{"compound": "the gas-phase oxidative addition Pt(CH2CHCH2)2 + HBr → PtH(CH2CHCH2)2Br", "method": "ωB97X-D3(BJ)", "remark": "the path may end in a higher isomer of the product", "Br-H distance (broken bond, in the product) [Å]": 4.12, "Br-H Mayer bond order (broken bond, in the product)": 0.11, "Pt-Br distance (new bond in the product) [Å]": 2.57, "Pt-Br Mayer bond order (new bond in the product)": 0.60, "Pt-H distance (new bond in the product) [Å]": 1.55, "Pt-H Mayer bond order (new bond in the product)": 0.84}
{"compound": "amorphous Ta2O5 layer between (001)-oriented TiN electrodes with an additional 5.2 oxygen atoms per square nanometre", "system": "Ta atom (bonded to 6 O at 1.87 to 2.18 Å; bonded to the added O; 3.2 Å into the amorphous Ta2O5 from the electrode's outer plane) at interstitial O (1.8 Å into the amorphous Ta2O5 from the electrode's outer plane) in a stack", "method": "LAK ΔSCF on r2SCAN geometries", "remark": "atoms' shifts narrowly missed their lab check; one small model of the interface; includes a wider rearrangement of the stack; without the defect, a final state screened by an electron from the metal, up to 1 eV under the poorly screened one; a final state screened by an electron from the metal, up to 1 eV under the poorly screened one", "core-level Ta 4f binding-energy shift (relative to the same atom without the defect) [eV]": 0.00}
{"compound": "wurtzite GaN with P on 8.33% of the anion sites", "system": "stress-free, Ga48P4N44 cell", "method": "r2SCAN+rVV10", "density [g/cm³]": 5.937, "effective polar phonon frequency (perpendicular to c) [cm-1]": 535, "effective polar phonon frequency (along c) [cm-1]": 510}
{"compound": "low quartz (silica)", "system": "pair made of Hf at the Si position and F at the O position (HfSi–FO), net magnetization 0 μB (q = +1), 1 μB (q = 0), metastable geometry for q = 0", "method": "HSE06", "remark": "it has rearranged away from the named sites; one charge is never the lowest (negative U)", "transition level above valence band (+1/0) [eV]": 6.30, "transition level below conduction band (+1/0) [eV]": 1.53}
{"compound": "theta-alumina", "space_group": "No. 12", "system": "pair made of Hf at the Al position and F at the O position (HfAl–FO), charge -1, spin 1/2, on the O site with 3 Al at a mean 1.83 Å and the Al site with 6 O at a mean 1.93 Å, about C1 symmetry, nucleus: O with 3 Al at 1.74 to 1.87 Å, 3.46 Å from the atom with the most spin", "method": "DD-PBE0 on HSE06 geometries", "isotropic ¹⁷O hyperfine coupling a [MHz]": -23.8, "axial ¹⁷O hyperfine coupling b (A∥ = a + 2b) [MHz]": -2.37, "quadrupole coupling eQVzz/h of ¹⁷O [MHz]": 4.09, "net spin on the atom (in its Voronoi cell) [electrons]": 0.019}
{"compound": "Te_Se–V_Se complex with both defects in the same Se plane of free-standing monolayer 2H-WSe2", "method": "rev-vdW-DF2", "remark": "not checked against measurements", "binding energy (positive if they attract) (between neutral defects) [eV]": 0.04}
{"compound": "polar orthorhombic (Pca21) HfO2 with Sn on 6.25% of the cation sites", "system": "(001) film at 0% biaxial strain, one quasi-random Hf30Sn2O64 cell, uniform polarization reversal with the polar and spacer layers swapping roles", "method": "HSE06 on r2SCAN+rVV10 geometries", "remark": "not checked against measurements", "switching barrier [meV per formula unit]": 75.7}
{"compound": "a-Al2O3/a-SiO2 stack", "system": "added O atom (bonded to 2 Si at 1.66 to 1.98 Å and 1 Al at 1.91 Å; 0.4 Å into the amorphous SiO2 from the interface) at interstitial O (charge -2; 0.4 Å into the amorphous SiO2 from the interface) in a stack", "method": "HSE06", "remark": "one small model of the interface; includes a wider rearrangement of the stack; atoms move off their sites; a lower structure may be missing", "intrinsic-atomic-orbital (IAO) charge of O (ground state) [e]": -0.89}
{"compound": "ordered Hf0.5Zr0.5O2", "space_group": "No. 2", "system": "Cu at the Hf position (CuHf), ordered phase of the alloy", "method": "r2SCAN", "remark": "this charge state isn't settled", "distance from the Cu atom to its nearest neighbour, O (charge +3) [Å]": 1.82, "displacement of the Cu atom from the lattice site (charge +3) [Å]": 0.64}
{"compound": "SiC", "space_group": "P63mc", "system": "Fe on Si's site at the C core of the basal 30° Shockley partial, 4H polytype, Burgers vector 1/3⟨1-100⟩, line along ⟨11-20⟩, glide plane (0001), core structure: glide set, with its core atoms paired along the line, one defect per 12.3 Å of line", "method": "HSE06 on r2SCAN geometries", "remark": "not checked against measurements", "most stable charge state (at the core, Fermi level at mid-gap) [e]": -1, "most stable charge state (in the bulk, Fermi level at mid-gap) [e]": -1, "transition level above the bulk valence band (0/-1, at the core) [eV]": 1.44, "transition level above the bulk valence band (+2/+1, in the bulk) [eV]": 0.07, "transition level above the bulk valence band (+1/0, in the bulk) [eV]": 0.41, "transition level above the bulk valence band (0/-1, in the bulk) [eV]": 0.88}
{"compound": "Ru(acac)2(CO)2 adsorbed on Al-terminated RuAl(100) precovered with 22.3 Ru per nm²", "system": "1.61 nm² cell, acac: acetylacetonate", "method": "rev-vdW-DF2", "remark": "this method missed its lab check on clean surfaces; the program warned about an electronic state; the search may have missed a lower arrangement of the layer", "adsorption energy (negative if bound) [eV]": -5.18}
{"compound": "monoclinic ZrO2", "space_group": "P21/c", "system": "N on O's site next to N on O's site, charge +1, spin 1/2, on the O site with 3 Zr at a mean 2.09 Å and the O site with 3 Zr at a mean 2.09 Å, about C1 symmetry, nucleus: Zr with 6 O at 2.09 to 2.27 Å and 1 N at 2.22 Å, 3.03 Å from the atom with the most spin", "method": "PBEsol on HSE06 geometries", "remark": "the isotropic part is numerically unsure by about 3 MHz; the isotropic part lacks core polarization", "isotropic ⁹¹Zr hyperfine coupling a [MHz]": -59.5}
{"compound": "polar Pca2₁ phase of Hf0.5Zr0.5O2 with 6.25 cat.% Ca and compensating vacancies on 3.12% of O sites", "system": "on a (111) polar-phase template at -2% epitaxial strain, in its own energetically favored orientation, one Hf15Zr15Ca2O62 quasirandom configuration", "method": "r2SCAN+rVV10", "effective coordination number of O": 3.4, "mean bond length of O [Å]": 2.122}
{"compound": "a-In–Ga–Zn–O with cation ratio In:Ga:Zn = 10:1:1", "system": "O atom (bonded to 2 In and 1 Ga; 2.55 Å from the defect) at an O vacancy holding one H (charge +1; as H on metal; the missing O was bonded to 1 In, 1 Ga and 1 Zn; nearest metals Ga at 1.8 Å, Zn at 2.0 Å, In at 2.2 Å, In at 3.3 Å and In at 3.7 Å)", "method": "r2SCAN", "remark": "not checked against measurements; a learned potential made the glass; the structure isn't a minimum in HSE06; without the cell's charged background, about 0.2 eV higher per unit of positive charge; with the core hole its sign may differ", "initial-state O 1s binding-energy shift (relative to its element's mean in the defect-free film) [eV]": -0.37, "initial-state O 1s binding-energy shift (relative to the same atom without the defect) [eV]": 0.31}
{"compound": "S-for-N substitution at a threefold N bonded to three Ga, close to the Al2O3-on-GaN(0001) interface", "system": "Al2O3/GaN interface 2, nitrogen-polar (000-1) orientation of the GaN, 1.2 Å into the GaN", "method": "HSE06", "remark": "one site in one model; not checked against measurements", "passivation reaction energy (negative if exothermic) exchanging atoms with orthorhombic S8 and N2 molecules (Fermi level at mid-gap of GaN) [eV]": -1.91}
{"compound": "gas-phase addition MoO2(acac)2 + BH3 → MoH(O)(BH2O)(acac)2", "system": "acac: acetylacetonate", "method": "PBE0-D3(BJ)//ωB97X-D3(BJ)", "remark": "not checked against measurements", "transition-state enthalpy at 298 K (relative to the separated reactants, singlet path, step 1 of 2) [kJ/mol]": -46.3}
{"compound": "ZB indium phosphide", "system": "Au interstitial (Au(i)), in the most stable geometry along its diffusion pathway", "method": "HSE06", "remark": "a rival form or path lies close; the same calculation in r2SCAN missed its lab check", "relaxation volume (charge +1, Fermi level at the valence band top) [Å³]": 19.1, "relaxation volume (charge +1, Fermi level at the conduction band bottom) [Å³]": 33.2}
{"compound": "clean Cu2O(111) surface", "system": "surface O atom (bonded to Cu, and to C and Al of the adsorbate; 1.1 Å above the adsorbate-free surface's top heavy atom) beside reacted AlMe2Cl (split into CH3AlCl (on Cu and O) and CH3O (with O from the slab, with no bond to the surface)), at a coverage of 0.81/nm²", "method": "r2SCAN ΔSCF on r2SCAN+rVV10 geometries", "remark": "its lab check passed, but had no case like this; another termination may be more stable; the surface is metastable, as it has a lower form; other products may be lower", "core-level O 1s binding energy (from the vacuum level of the adsorbate-free surface, calibrated to one measured line) [eV]": 537.52, "core-level O 1s binding-energy shift (relative to the substrate's own line) [eV]": 1.78, "initial-state part of the O 1s shift (relative to the substrate's own line) [eV]": 0.28, "final-state (screening) part of the O 1s shift (relative to the substrate's own line) [eV]": 1.50}
{"compound": "Si(100)-(2×1):H (one H per dimer atom)", "system": "reaction Si-H* + InMe2(dmp) → Si-InMe(dmp)* + CH4 (ligand exchange on a hydrogen-ended surface; dmp = 3-dimethylaminopropyl), cell area 1.18 nm²", "method": "r2SCAN+rVV10", "remark": "its k-points omit Γ, so the gap may be too wide", "calculated gap of the thin slab with its surface states (before the step) [eV]": 1.69, "calculated gap of the thin slab with its surface states (at the transition state) [eV]": 1.61, "calculated gap of the thin slab with its surface states (after the step, with any gaseous product gone) [eV]": 1.69}
{"compound": "CH3CH* → CH2CH* + H* on Hf/N-terminated HfN(100)", "method": "harmonic transition-state theory on r2SCAN+rVV10//rev-vdW-DF2", "remark": "the same calculation in rev-vdW-DF2 missed its lab check on barriers", "log10 of the forward rate constant in s⁻¹ (200 °C)": 7.3, "log10 of the forward rate constant in s⁻¹ (300 °C)": 8.2, "log10 of the forward rate constant in s⁻¹ (400 °C)": 8.8, "log10 of the backward rate constant in s⁻¹ (300 °C, per site at unit coverages)": 4.7}
{"compound": "rutile (titanium dioxide)", "system": "Tc at the Ti position (TcTi), charge -1, spin 1, about D2h symmetry, nucleus: Tc with 6 O at 2.00 to 2.05 Å, part of the defect and with the most spin", "method": "HSE06", "net spin on the atom (in its Voronoi cell) [electrons]": 1.680, "net s spin on the atom (in its PAW sphere) [electrons]": 0.006, "net p spin on the atom (in its PAW sphere) [electrons]": 0.005, "net d spin on the atom (in its PAW sphere) [electrons]": 1.596, "net f spin on the atom (in its PAW sphere) [electrons]": 0.001}
{"compound": "polar orthorhombic (Pca21) ZrO2 with La on 6.25% of the cation sites and compensating vacancies on 1.56% of the O sites", "system": "(111) film at 0% biaxial strain, one quasi-random Zr30La2O63 cell, uniform polarization reversal with the polar and spacer layers swapping roles", "method": "HSE06 on r2SCAN+rVV10 geometries", "remark": "not checked against measurements", "switching barrier [meV per formula unit]": 34.0}
{"compound": "SiH2Cl2 adsorbed on Si-terminated IrSi(011) (axes b < a < c) precovered with 10.2 F per nm²", "system": "supercell area of 1.57 nm²", "method": "rev-vdW-DF2", "remark": "this method missed its lab check on clean surfaces; the surface itself rearranges; the layer rearranges into a lower form than its reference; an adsorbed state may be short-lived; it may split as it lands; the layer has a lower arrangement that the search missed; the search may have missed a lower arrangement of the layer; may include a further rebuilding of the surface", "adsorption energy (negative if bound) [eV]": -0.10}
{"compound": "baddeleyite-type hafnium oxide", "system": "pair made of Sr at the Hf position and Nb at the Hf position (SrHf–NbHf), charge -2, spin 1/2, about C1 symmetry, nucleus: Hf with 7 O at 2.04 to 2.25 Å, 3.55 Å from the atom with the most spin", "method": "DD-PBE0 on HSE06 geometries", "net spin on the atom (in its Voronoi cell) [electrons]": 0.001}
{"compound": "polar Pca2₁ phase of Hf0.5Zr0.5O2 with 6.25 cat.% Sr and compensating vacancies on 3.12% of O sites", "system": "(001) thin film, -2% epitaxial strain, one Hf15Zr15Sr2O62 SQS supercell, lowest unconstrained path found for ferroelectric switching of 32 f.u.", "method": "HSE06 on r2SCAN+rVV10 geometries", "remark": "not checked against measurements; the path passes a structure below both polar states", "switching barrier [meV per formula unit]": 14.9}
{"compound": "Σ9 (771)/(-5-57)[1-10] asymmetric tilt grain boundary in rock-salt MgO", "method": "HSE06", "remark": "not checked against measurements", "work of separation [J/m²]": 2.52}
{"compound": "amorphous In2O3", "system": "In atom (bonded to 5 O; 3.96 Å from the defect) at an O vacancy holding one H (charge -1; as H on metal; the missing O was bonded to 4 In; nearest metals In at 1.9 Å, In at 2.2 Å, In at 2.4 Å, In at 2.4 Å and In at 3.4 Å)", "method": "LAK on r2SCAN geometries", "remark": "such values missed their lab check, which had only other elements; a learned potential made the glass; it may ionize in a larger cell; metals trap two of the electrons, and in HSE06 such forms are almost never as stable as charge +1; includes a lasting rearrangement of the glass", "quadrupole coupling C_Q of ¹¹⁵In [MHz]": -252}
{"compound": "hydroxylated hexagonal La2O3(0001) (10.0 OH nm⁻²)", "system": "reaction O-H* + O-Ta(NMe2)4* → (O)2Ta(NMe2)3* + HNMe2 (later ligand exchange; following O-H* + Ta(NMe2)5 → O-Ta(NMe2)4* + HNMe2; the grafted Ta is bonded to one O of the surface), 1.20 nm² supercell", "method": "RPBE//r2SCAN+rVV10", "remark": "r2SCAN+rVV10 missed its lab check on barriers; the path ends above the lowest product, and the step's own rise may be far lower", "overall barrier (largest rise from any state to a later one, desorption included) [eV]": 0.54}
{"compound": "amorphous CaMgSi2O6", "system": "one H2 molecule, at one cell's bottleneck, in a ring of 1 Ca, 2 Mg, 2 Si and 5 O atoms, centred 1.73 Å from the nearest atom of the undisturbed glass, closest contact H to O 1.81 Å, at the transition state", "method": "r2SCAN+rVV10", "remark": "a learned potential made the glass", "harmonic wavenumber of the guest with the glass held still (highest mode) [cm-1]": 4320, "harmonic wavenumber of the guest with the glass held still (2nd highest mode) [cm-1]": 1170, "harmonic wavenumber of the guest with the glass held still (3rd highest mode) [cm-1]": 1090, "harmonic wavenumber of the guest with the glass held still (4th highest mode) [cm-1]": 760, "harmonic wavenumber of the guest with the glass held still (5th highest mode) [cm-1]": 520}
{"compound": "a-InGaO (In:Ga = 2:1)", "system": "In atom (bonded to 6 O; 3.71 Å from the defect) at interstitial H (charge -1; as H on metal; nearest metals In at 1.9 Å, In at 1.9 Å, Ga at 2.3 Å, In at 3.2 Å and Ga at 3.3 Å)", "method": "r2SCAN", "remark": "such values missed their lab check, which had only other elements; a learned potential made the glass; usually not the lowest form at this charge", "quadrupole coupling C_Q of ¹¹⁵In [MHz]": -74, "field-gradient asymmetry η": 0.33}
{"compound": "Mo(110)/wz-Al0.67Sc0.33N(0001)/Mo(110) heterostructure under short-circuit conditions", "system": "8 cation planes thick, ordered alloy with zigzag chains of the rarer cation, bcc Mo strained to fit the film, single domain, with 1/3 O added for each outermost cation at its top interface, polarized toward the top interface", "method": "PBEsol with a finer k-mesh on r2SCAN+rVV10 geometries", "remark": "not checked against measurements; an interface reacted; includes any change in the interface's reconstruction", "energy change from the stoichiometric interface (relative to O2 at 0 K, uncorrected) [eV per O added]": -4.31}
{"compound": "a-In–Ga–Zn–O with cation ratio In:Ga:Zn = 1:1:2", "system": "O atom (bonded to 2 In and 1 Ga; 2.69 Å from the defect) at an O vacancy holding one H (charge +1; as H on metal; the missing O was bonded to 2 In and 2 Zn; nearest metals Zn at 1.7 Å, In at 2.2 Å, In at 2.5 Å, Zn at 2.7 Å and Ga at 3.2 Å)", "method": "r2SCAN", "remark": "not checked against measurements; a learned potential made the glass; without the cell's charged background, about 0.2 eV higher per unit of positive charge; with the core hole its sign may differ", "initial-state O 1s binding-energy shift (relative to its element's mean in the defect-free film) [eV]": 0.07, "initial-state O 1s binding-energy shift (relative to the same atom without the defect) [eV]": 0.28}